Computed values

ordered LaNiSn0.5Si0.5As in No. 99, +1% equibiaxial strain in (001); DFT-LDA; density of states within about 0.2 eV of the Fermi energy 0.625 states/eV per atom
GeSn8C in No. 160, under an applied pressure of 1 GPa; r²SCAN; density of states within about 0.2 eV of the Fermi energy 0.203 states/eV per atom
ordered In0.5Al0.5P0.5Sb0.5 in No. 47, with the lattice vectors of InGaPSb; WC; density of states within about 0.2 eV of the Fermi energy 0.502 states/eV per atom
Au3CuAg2 in No. 156, with the lattice vectors of Ag2CuIn3; vdW-DF; density of states within about 0.2 eV of the Fermi energy 0.307 states/eV per atom
ordered ZrTa1.5Nb0.5N in No. 99, +1.6% biaxial strain in (001), no Poisson relaxation; HSE; density of states within about 0.2 eV of the Fermi energy 0.472 states/eV per atom
PtVSSe3 in No. 156; r2SCAN+D3(BJ); density of states within about 0.2 eV of the Fermi energy 0.452 states/eV per atom; spin polarisation in the vicinity of the Fermi level 73.98 %; highest spin moment of any atom 1.524 μB
Ta8Si in No. 139; mBEEF; density of states within about 0.2 eV of the Fermi energy 0.867 states/eV per atom
Cd3SnSSe3 in No. 107, with the lattice vectors of SnGe3SSe3; HSE; density of states within about 0.2 eV of the Fermi energy 0.096 states/eV per atom
Ni2Ru3Mo in No. 38, +2% axial strain in the [100] direction; r2SCAN+rVV10; density of states within about 0.2 eV of the Fermi energy 1.012 states/eV per atom; ΔE vs. the undeformed cell 6.712 meV atom⁻¹; uniaxial normal stress (compression negative) 8.424 GPa
TaP in No. 63, +1% equibiaxial strain in (001); DFT-LDA; density of states within about 0.2 eV of the Fermi energy 0.483 states/eV per atom; ⟨v_F⟩ 4.751 10⁵ m/s; ΔE vs. the undeformed cell 3.879 meV atom⁻¹; half-trace of the in-plane stress tensor (compression negative) 4.310 GPa
NiIr in No. 221; r2SCAN+SOC; density of states within about 0.2 eV of the Fermi energy 1.092 states/eV per atom
Ir2NiSi2 in No. 164; optB88-vdW; density of states within about 0.2 eV of the Fermi energy 0.571 states/eV per atom